Calculated properties

Mg$_2$Rh$_{12}$As$_7$ (space group P$\bar{6}$); r2SCAN; resistivity–mean free path product along the worst axis: 48.8 ×10⁻¹⁶ Ω m²
CaNi$_5$P$_2$ (space group Immm); r2SCAN; resistivity–mean free path product along the worst axis: 16.0 ×10⁻¹⁶ Ω m²; current spin polarization: 8 %
LaIrAl4 (space group Pmma); r2SCAN; resistivity–mean free path product along the worst axis: 54.1 ×10⁻¹⁶ Ω m²
Sc2Ag3Zn4 (space group P-3m1); r2SCAN; resistivity–mean free path product along the worst axis: 23.0 ×10⁻¹⁶ Ω m²
ZrTiAu2Ge4 (space group P4mm); r2SCAN; resistivity–mean free path product along the worst axis: 18.7 ×10⁻¹⁶ Ω m²
TiTa$_{14}$W (space group Cmmm); r2SCAN; resistivity–mean free path product along the worst axis: 8.09 ×10⁻¹⁶ Ω m²; current spin polarization: 6 %
PdAu$_2$Sn$_6$ (space group C2/m); r2SCAN; resistivity–mean free path product along the worst axis: 23.6 ×10⁻¹⁶ Ω m²
Sr2Pt7Al12 (space group P-6); r2SCAN; resistivity–mean free path product along the worst axis: 36.8 ×10⁻¹⁶ Ω m²
HfZrNbPd (space group P4mm); r2SCAN; resistivity–mean free path product along the worst axis: 15.9 ×10⁻¹⁶ Ω m²
Pd$_5$Sb$_2$Se$_2$ (space group C2/m); r2SCAN; resistivity–mean free path product along the worst axis: 29.9 ×10⁻¹⁶ Ω m²
NbPd$_3$Al$_2$ (space group P4/mmm); r2SCAN; resistivity–mean free path product along the worst axis: 12.3 ×10⁻¹⁶ Ω m²
Ca$_3$Au$_3$Sn$_2$ (space group Cmcm); r2SCAN; resistivity–mean free path product along the worst axis: 36.1 ×10⁻¹⁶ Ω m²
CuAu14Sb (space group Amm2); r2SCAN; resistivity–mean free path product along the worst axis: 14.4 ×10⁻¹⁶ Ω m²
In$_2$GaBi$_2$ (space group Ibam); r2SCAN+rVV10; resistivity–mean free path product along the worst axis: 16.7 ×10⁻¹⁶ Ω m²
Ti$_3$Zn (space group Pmmn); r2SCAN; resistivity–mean free path product along the worst axis: 30.3 ×10⁻¹⁶ Ω m²
FePd3Al4 (space group P4/mmm); r2SCAN; resistivity–mean free path product along the worst axis: 30.4 ×10⁻¹⁶ Ω m²